DFT results

compound & space group & functional & result \\
\hline
NdAu2Ge2 & I4/mmm & r²SCAN & Nd 5d partial density of states at the Fermi level per eV per Nd atom 0.41; Au 5d partial density of states at the Fermi level per eV per Au atom 0.076; Ge 4s partial density of states at the Fermi level per eV per Ge atom 0.036; Ge 4p partial density of states at the Fermi level per eV per Ge atom 0.22 \\
tetragonal Y-Pd-Zn-In compound Y$_{2}$Pd$_{5}$Zn$_{2}$In & P4/mbm & r²SCAN & Y 4d partial density of states at the Fermi level per eV per Y atom 0.84; Pd 4d partial density of states at the Fermi level per eV per Pd atom 0.18; Zn 3d partial density of states at the Fermi level per eV per Zn atom 0.013; In 5s partial density of states at the Fermi level per eV per In atom 0.080; In 5p partial density of states at the Fermi level per eV per In atom 0.32 \\